DFT (PBE) predicts that NbSiC2 (P63mc, #186) has a DOS at E_F of 0.448 states/eV per atom, a G_VRH of 93.72 GPa, a Young's modulus (Voigt–Reuss–Hill average) of 241.4 GPa, an elastic constant C11 of 359.0 GPa, an elastic constant C12 of 108.6 GPa and an elastic constant C13 of 112.2 GPa.
r2SCAN meta-GGA predicts that HfZr2TiO8 (R-3m) has a CBM effective mass of 2.53 m_0.